First-principles data

HSE06 gives the (110) Hf2RuZn surface (P4/mmm) (9.1 Å film) a computed VBM–CBM gap of 0.0 eV. HSE03 gives the (001) Ta3Ga2N surface (P4132) (7.0 Å film) a computed VBM–CBM gap of 0.0 eV. r2SCAN+rVV10 predicts that the (110) RuPtNi2Al4 surface (P4mm) (10.6 Å film) has a computed VBM–CBM gap of 0.0 eV. r²SCAN gives the (110) TaCoNiAl surface (F-43m) (6.3 Å film) a computed VBM–CBM gap of 0.0 eV. GGA-PBEsol gives the (010) Li3OsO4 surface (C2/m) (4.3 Å film) (remark: not the ground state) a computed VBM–CBM gap of 0.0 eV. HSE12 gives LaFeF6 (Fm-3m) a computed VBM–CBM gap of 6.0 eV. WC gives Ti2Pt2InSb (I-42d) a computed VBM–CBM gap of 0.7 eV. HSE06 gives CsRbCd2P2 (P-3m1) a computed VBM–CBM gap of 0.9 eV. HISS predicts that a sheet of copper aluminum telluride (Pm) (3 layers) has a computed VBM–CBM gap of 2.0 eV. Measurements on bulk CuAlTe2 (I-42d) find a band gap of 2.06 eV. HSE06 predicts that UOSe (P4/nmm) (remark: doubtful) has a computed VBM–CBM gap of 0.2 eV. vdW-DF predicts that the (10-10) ZrPdSn surface (P63/mmc) (12.1 Å film) has a computed VBM–CBM gap of 0.0 eV. HSE06 gives a (10-11) film of IrPd2Sn4 (about 11 Å thick (on the ordered crystal's own axes), with Ge for the outermost Sn) a computed VBM–CBM gap of 0.0 eV.